DFT results

| Compound | Space group | Case | Theory | Result |
|---|---|---|---|---|
| InGa4AlN6 | Cm | +1% strain applied along the [100] axis | DFT (LDA) | strain energy Es 0.892 meV per atom; uniaxial stress σ (positive in tension) 2.624 GPa |
| MoO3 | - | 2D slab, biaxially strained in plane by +0.75% | PET-OMAD-S (machine-learned potential) | strain energy Es 0.967 meV per atom; mean in-plane 2D stress (positive = tensile) 1.127 N/m |